Computed values

In atom at the [1-100]-axis symmetric tilt grain boundary on the (11-21) plane of hcp Ru, one solute atom per 0.84 nm² / DFT-PBEsol (remark: the same calculation in r2SCAN missed its lab check) / segregation energy at the most stable site, relative to a substitutional site in bulk Ru (negative = favorable segregation): -0.56 eV